{"formula": "W", "sg": "Im-3m", "xc": "LDA", "density of states within about 0.2 eV of the Fermi energy [states/eV per atom]": 0.482, "mean carrier speed at the Fermi energy [10⁵ m/s]": 8.040}
{"formula": "Ti2Ga", "sg": "P63/mmc", "xc": "r²SCAN", "lowest optical phonon frequency at Γ (imaginary shown as negative) [1/cm]": 112.4}
{"formula": "Ni3Pd3Sn2", "sg": "Pmm2", "xc": "PET-OMat-S (machine-learned potential)", "isotropic shear modulus μ (Hill approximation) [GPa]": 42.03, "VRH-averaged elastic modulus E [GPa]": 115.4, "polycrystalline Poisson's ratio ν (Hill average)": 0.373, "longitudinal sound speed in the polycrystalline material [km/s]": 4.502, "polycrystalline transverse sound velocity [km/s]": 2.025, "θD from elastic constants [K]": 276.7}
{"formula": "BrCs3I2", "sg": "C2/m", "case": "P = 3 GPa", "xc": "PBEsol", "longest Br–neighbour distance in the first coordination sphere [Å]": 3.612, "relative volume change [%]": -13.86}